DFT results

When an In vacancy near the interface of Al2O3 on cation-terminated In0.5Ga0.5As(001) (3.3 Å into the In0.5Ga0.5As from interface 2, the lower cation-terminated (001) face of In0.5Ga0.5As against Al2O3, at a site bonded to 4 As) is calculated with r²SCAN (remark: one site in one model; shallow levels aren't counted; includes a wider rearrangement of the stack; the defect moves or rebonds away from this site), the charge state stable throughout the band gap of In0.5Ga0.5As is -1 e.